Computed values

compound; space group; expt.; method; r2SCAN gap with the coupling [eV]
TiMgO₃ perovskite; Pnma; TiMgO3 (geikielite, R-3): band gap = 3.7 eV; r2SCAN+SOC; 2.87
TiSrGe₂O₇; C2; -; r2SCAN+SOC; 3.47
Na₂HfP₂O₈; P3̄; -; r2SCAN+SOC; 5.81
InAcF₆; Fm3̄m; -; r2SCAN+SOC; 6.32